First-principles data

At the r2SCAN+rVV10 level, rs-Zn0.67Mg0.33O with 8.33% Ga and 4.17% charge-compensating vacancies on the cation sites (fully relaxed, single Zn26Mg16Ga4O48 SQS) shows an average AIM (Bader) charge of Zn of 1.33 e, an average AIM (Bader) charge of Mg of 1.75 e, an average AIM (Bader) charge of Ga of 1.96 e and an average AIM (Bader) charge of O of -1.47 e.

At the r2SCAN+rVV10 level, cubic (B1) Zn0.67Mg0.33O with 4.17% Li on the cation sublattice and 2.08% compensating vacancies on the O sublattice (fully relaxed, single Zn30Mg16Li2O47 SQS) shows an average AIM (Bader) charge of Zn of 1.31 e, an average AIM (Bader) charge of Mg of 1.75 e, an average AIM (Bader) charge of Li of 0.90 e and an average AIM (Bader) charge of O of -1.47 e.

According to r2SCAN+rVV10, rock salt ZnS with Mg on 25% of the cation sites (stress-free, one quasi-random Zn36Mg12S48 cell) has an average AIM (Bader) charge of Zn of 1.05 e, an average AIM (Bader) charge of Mg of 1.70 e and an average AIM (Bader) charge of S of -1.21 e.

At the r2SCAN+rVV10 level, Zn0.67Mg0.33O:Sc with compensating cation vacancies, layered hexagonal with the layers fixed flat, cation-site fractions 8.33% Sc and 4.17% vacant (fully relaxed, single Zn26Mg16Sc4O48 SQS) shows an average AIM (Bader) charge of Zn of 1.30 e, an average AIM (Bader) charge of Mg of 1.74 e, an average AIM (Bader) charge of Sc of 2.04 e and an average AIM (Bader) charge of O of -1.46 e.

At the r2SCAN+rVV10 level, h-BN-like ZnO with 25% Ca substitution on the cation sublattice, layers constrained to be planar (epitaxial constraint: wurtzite-phase (0001), biaxial strain -3%, single quasirandom configuration, Zn36Ca12O48) shows an average AIM (Bader) charge of Zn of 1.25 e, an average AIM (Bader) charge of Ca of 1.54 e and an average AIM (Bader) charge of O of -1.32 e.

According to r2SCAN+rVV10, zinc blende ZnO with Se on 2.08% of the anion sites (no applied stress or strain, modeled with a Zn48O47Se cell) has an average AIM (Bader) charge of Zn of 1.27 e, an average AIM (Bader) charge of O of -1.28 e and an average AIM (Bader) charge of Se of -0.86 e.

At the r2SCAN+rVV10 level, sulfur-substituted Zn0.67Mg0.33O in the layered hexagonal structure held planar, with 2.08% of anion sites occupied by S (fully relaxed, single Zn32Mg16O47S SQS) shows an average AIM (Bader) charge of Zn of 1.29 e, an average AIM (Bader) charge of Mg of 1.74 e, an average AIM (Bader) charge of O of -1.45 e and an average AIM (Bader) charge of S of -1.11 e.